Task: estimate the PBEsol ΔSCF on r2SCAN+rVV10 geometries result for a surface Ga atom (bonded to 3 O, and to O of the adsorbate; 1.3 Å below the adsorbate-free surface's top heavy atom) beside intact adsorbed CO2 on amorphous InGaZnO$_{4}$ bearing 6.9 OH groups per square nanometer (coverage 0.86 per nm²) (remark: its lab check passed, but had no case like this; one small patch, and a learned potential made the glass; the surface is metastable, as it has a lower form; its calibration, in a metal, may not carry over; at best metastable, as a reacted form is lower; a bond of the surface opens).
Answer: Ga 2p3/2 XPS binding energy referred to the vacuum level of the surface before adsorption and calibrated to a single measured peak 1122.21 eV